Computed values

bare (010) surface of NiSi (space group Pnma, b < a and b < c), surface Ni atom (bonded to 4 Si, and to N of the adsorbate; 0.1 Å above the adsorbate-free surface's top heavy atom) beside intact adsorbed benzotriazole, coverage 0.89 per nm² / r2SCAN ΔSCF on r2SCAN+rVV10 geometries (remark: its lab check passed, but had no case like this; the thin slab distorts; the surface is metastable, as it has a lower form; its calibration, in a metal, may not carry over) / Fermi-referenced Ni 2p3/2 XPS binding energy calibrated to a single measured peak: 852.91 eV
bare NiAl(110), surface Ni atom (bonded to 6 Al and 4 Ni, and to Cl of the adsorbate; 0.2 Å below the adsorbate-free surface's top heavy atom; one of 2 alike) beside reacted SiCl4 (split into Cl3Si (on Al and Ni) and Cl (on Al and Ni)), coverage 1.08 per nm² / PBEsol ΔSCF on r2SCAN+rVV10 geometries (remark: its lab check passed, but had no case like this; other products may be lower) / Fermi-referenced Ni 2p3/2 XPS binding energy calibrated to a single measured peak: 852.45 eV / Ni 2p3/2 chemical shift referenced to the substrate's own Ni 2p3/2 line: -0.42 eV